crystal  symmetry  system  functional  remark  result
Zr5Sb3Se  P63/mcm  r2SCAN structure  PBEsol + Boltzmann transport with a constant mean free path  the same calculation in r2SCAN missed its lab check  apparent Hall density at T = 295 K based on the magnitude of the average R$_{H}$ 2.04 ×10²² cm⁻³; Hall mobility μ$_{H}$ at 295 K per nanometer of mean free path 1.58 cm²/(V s)
wurtzite Zn$_{0.67}$Mg$_{0.33}$O with 4.17% Li on the cation sublattice compensated by V_O on 2.08% of O sites  -  zero stress, single Zn$_{30}$Mg$_{16}$Li$_{2}$O$_{47}$ SQS, monodomain state  DFT-r2SCAN  not checked against measurements  C11 191 GPa; C12 110 GPa; C13 97 GPa; C33 176 GPa; C44 42 GPa
gas-phase dissociation Zr(NMe2)2(OH)⁺ → Zr(NMe2)(OH)⁺ + NMe2  -  -  ωB97M-V//ωB97X-D3(BJ)  not checked against measurements  reaction energy for dissociation at 0 K 4.08 eV
gaseous Al(OMe)  -  name: methoxoaluminium  ωB97M-V//ωB97X-D3(BJ)  -  energy change of the cation on relaxation from the neutral geometry -0.14 eV
gas-phase silyl group transfer between Rh(CH$_{2}$CHCH$_{2}$)(CO)$_{2}$ and SiH$_{4}$ producing Rh(SiH$_{3}$)(CO)$_{2}$ and CH$_{3}$CHCH$_{2}$  -  -  r2SCAN-D4//ωB97X-D3(BJ)  not checked against measurements  enthalpy of the singlet transition state for step 2 of 2 relative to the separated reactants at 298 K 35.8 kJ/mol
tungsten silicide  I4/mmm, tetragonal  free-standing [100] NW (diameter 0.57 nm), 6-atom W$_{2}$Si$_{4}$ repeat unit  PBEsol + non-self-consistent spin-orbit coupling on rescaled r2SCAN geometries  partly reconstructed from the ideal cut  density of states at the Fermi level 0.396 states/(eV atom)
metal-insulator-metal stack of monoclinic (010) HfO$_{2}$ with (001) TiN electrodes  -  O atom (bonded to 3 Hf at 2.04 to 2.13 Å; 2.6 Å from the defect's centre; 4.3 Å into the monoclinic HfO2(010) from the electrode's outer plane) at F on O's site (2.1 Å into the monoclinic HfO2(010) from the electrode's outer plane) in a stack  r2SCAN ΔSCF  atoms' shifts narrowly missed their lab check; one small model of the interface; the stack has a lower, rebuilt form; includes a wider rearrangement of the stack; atoms move off their sites; the shift's zero is unsure by a few tenths of an eV  O 1s binding energy minus its mean over atoms 3 to 5.5 Å from the metal in monoclinic HfO$_{2}$(010) without the defect 0.19 eV
low quartz (silicon dioxide)  -  Zr–H defect pair ($\mathrm{Zr_{Si}}$–$\mathrm{H_{i}}$), charge 0, spin 1/2, about C1 symmetry, nucleus: O with 2 Si at 1.61 to 1.62 Å, 3.47 Å from the atom with the most spin  r2SCAN on HSE06 geometries  this charge is never the stable one  eQV_zz/h at the ¹⁷O nucleus -5.21 MHz; local spin population from Voronoi analysis 0.046 electrons
D022 Al$_{3}$Hf  I4/mmm, tetragonal  tetragonal D0_22-ordered, space group I4/mmm (No. 139)  r2SCAN + SOC + Boltzmann transport  the same calculation in r2SCAN missed its lab check  phonon-limited electrical resistivity along a at 373 K 12.1 uOhm cm; ρ$_{ph}$ along the c axis at 373 K 13.2 uOhm cm; orientationally averaged phonon-limited resistivity at 373 K 12.5 uOhm cm
the reaction BH2* → BH* + H* on Ir(111)  -  -  r2SCAN+rVV10//rev-vdW-DF2  the same calculation in rev-vdW-DF2 missed its lab check  reaction barrier measured from the adsorbed reactant 0.03 eV
gaseous HfI4  -  10 Pa in N$_{2}$ diluent (100 Pa)  PBE0-D3(BJ)  not checked against measurements  equilibrium monomer fraction at 100 °C (log10, fraction of formula units) 0.0; equilibrium monomer fraction at 200 °C (log10, fraction of formula units) 0.0; equilibrium monomer fraction at 300 °C (log10, fraction of formula units) 0.0; equilibrium monomer fraction at 400 °C (log10, fraction of formula units) 0.0
amorphous indium gallium oxide with an atomic In:Ga ratio of 1:1  -  O atom (bonded to 2 In and 1 Ga; 2.85 Å from the defect) at an O vacancy holding one H (charge -1; as H on metal; the missing O was bonded to 1 In and 2 Ga; nearest metals Ga at 1.9 Å, Ga at 2.0 Å, In at 2.2 Å, In at 3.1 Å and Ga at 3.2 Å)  HSE06 on r2SCAN geometries  such values missed their lab check; a learned potential made the glass; it may ionize in a larger cell; metals trap two of the electrons, and in HSE06 such forms are almost never as stable as charge +1  ¹⁷O C_Q 5.15 MHz